At the hybrid DFT (HSE06) level, a neutral Si vacancy (site 2 of 2) in NpSi3 [P4/mmm] (32-atom cell) (remark: doubtful) shows a total magnetic moment per cell of 0.707 Bohr magnetons. According to DFT (r2SCAN), Li substituting for Mg (6-fold site) in Mg2PdO4 [Imma] (1 in 16) has a total magnetic moment per cell of 1 Bohr magnetons and a maximum site-projected spin moment of 0.116 Bohr magnetons. At the DFT-PBEsol level, Ni substituting for Al in ZnAl2O4 spinel [Fd-3m] (1 in 16) shows a total magnetic moment per cell of 1 Bohr magnetons and a maximum site-projected spin moment of 0.743 Bohr magnetons. According to r²SCAN+rVV10, an Al(V) center (4-fold site) in VSc2O5 [I-4] (1 out of 5) has a total magnetic moment per cell of 3 Bohr magnetons and a maximum site-projected spin moment of 0.637 Bohr magnetons. According to r²SCAN+rVV10, a Cr(V) center in V2CaO5 [Pmmn] (1 out of 8) (remark: not the ground state) has a total magnetic moment per cell of 9 Bohr magnetons and a maximum site-projected spin moment of 1.683 Bohr magnetons. According to DFT-PBEsol, a Pb(Ni) center in wolframite-type nickel(II) molybdate [P2/c] (1 out of 4) (remark: not the ground state) has a total magnetic moment per cell of 6 Bohr magnetons and a maximum site-projected spin moment of 1.522 Bohr magnetons. At the DFT (r2SCAN) level, a Co(Zn) center in wurtzite-derived zinc silicon nitride (1 out of 8) shows a total magnetic moment per cell of 3 Bohr magnetons and a maximum site-projected spin moment of 2.442 Bohr magnetons. According to PBE0, a Ti(Ga) center in gallium monosulfide [R-3m] (dopant: Ti, 25%) (remark: doubtful) has a total magnetic moment per cell of 0.125 Bohr magnetons and a maximum site-projected spin moment of 0.064 Bohr magnetons.